With r²SCAN, we obtain for magnesium on the thallium site in monoclinic AgTl2CrCl6 (C2/m) (1 in 8) a lattice constant a of 12.08 Å, a lattice constant b of 7.038 Å, a lattice constant c of 7.391 Å, a mean distance from the doped site to its 5 nearest neighbours of 2.468 Å and a change in volume per atom of 1.199 %. With HSE06, we obtain for tetragonal Na15PbLi16S16 (I4mm) a lattice constant a of 11.34 Å and a lattice constant c of 13.27 Å. With r²SCAN, we obtain for rhombohedral Cs2K2ZnSb2 (R-3m) a lattice constant a of 6.348 Å and a lattice constant c of 28.60 Å. With PBEsol, we obtain for tetragonal Ti3Mn2 (P4/mmm) a lattice constant a of 2.960 Å and a lattice constant c of 15.42 Å. Calculations on iridium on the ruthenium site in cubic La5Ru3Al2 (I213) (1 in 12) with r²SCAN yield a lattice constant a of 9.960 Å, a mean distance from the doped site to its 6 nearest neighbours of 2.831 Å and a change in volume per atom of 0.284 %. With r²SCAN, we obtain for monoclinic Mg4Ag8Ga4OF27 (Pm) a lattice constant a of 7.571 Å, a lattice constant b of 7.242 Å and a lattice constant c of 10.21 Å. With r²SCAN, we obtain for boron on the germanium site in monoclinic GeCu2O4 (C2/c) (1 in 4) a lattice constant a of 7.695 Å, a lattice constant b of 7.692 Å, a lattice constant c of 6.249 Å, a mean distance from the doped site to its 4 nearest neighbours of 1.511 Å and a change in volume per atom of -3.982 %. Calculations on cobalt on the copper site in tetragonal CaCu2SiS4 (I-42m) (1 in 8) with r²SCAN yield a lattice constant a of 5.910 Å, a lattice constant c of 8.907 Å, a mean distance from the doped site to its 4 nearest neighbours of 2.300 Å and a change in volume per atom of -0.574 %. Calculations on cubic K3CrH6 (Fm-3m) with r²SCAN yield a lattice constant a of 8.478 Å. With r²SCAN, we obtain for cubic HfMn4Al (F-43m) a lattice constant a of 6.784 Å. With r²SCAN, we obtain for orthorhombic V4O3F5 (Imm2) a lattice constant a of 6.066 Å, a lattice constant b of 6.852 Å and a lattice constant c of 6.461 Å. Calculations on triclinic Cs2ThH2S4 (P-1) with HSE06 yield a lattice constant a of 4.145 Å, a lattice constant b of 7.698 Å, a lattice constant c of 9.238 Å, a density of 3.975 g/cm³, a mean distance to the nearest neighbour of 2.239 Å and a shortest distance between two atoms of 1.347 Å. Calculations on Hf2GaN (R-3m) with r²SCAN yield a lattice constant a of 3.201 Å, a lattice constant c of 20.78 Å, a density of 11.90 g/cm³, a mean distance to the nearest neighbour of 2.398 Å and a shortest distance between two atoms of 2.241 Å. Calculations on B1 indium arsenide with r²SCAN yield a lattice constant a of 5.684 Å. Calculations on Cs2GeI4 (I4/mmm) with HSE06 yield a lattice constant a of 5.911 Å, a lattice constant c of 19.30 Å, a density of 4.167 g/cm³, a mean distance to the nearest neighbour of 3.246 Å and a shortest distance between two atoms of 2.956 Å. Calculations on tetragonal CaLa4Se5 (I4/m) with r²SCAN yield a lattice constant a of 9.605 Å and a lattice constant c of 6.076 Å. With r²SCAN, we obtain for chromium on the aluminum site in tetragonal AgAlTe2 (silver aluminum telluride) (I-42d) (1 in 10) a lattice constant a of 6.349 Å, a lattice constant c of 12.20 Å, a mean distance from the doped site to its 4 nearest neighbours of 2.658 Å and a change in volume per atom of 0.019 %. Calculations on tetragonal SrMg4La5 (P4/mmm) with r²SCAN yield a lattice constant a of 4.015 Å and a lattice constant c of 21.42 Å. Calculations on monoclinic In6P3AsSb2 (Pm) with r²SCAN yield a lattice constant a of 7.545 Å, a lattice constant b of 4.353 Å and a lattice constant c of 10.66 Å. Calculations on rhombohedral Ir2Co5 (R-3m) with PBEsol yield a lattice constant a of 2.585 Å, a lattice constant c of 42.75 Å, a density of 13.68 g/cm³, a mean distance to the nearest neighbour of 2.474 Å and a shortest distance between two atoms of 2.417 Å. Calculations on iridium on the platinum site in cubic Pt2Al (Fm-3m) (1 in 16) with r²SCAN yield a lattice constant a of 5.771 Å, a mean distance from the doped site to its 4 nearest neighbours of 2.476 Å and a change in volume per atom of -0.268 %.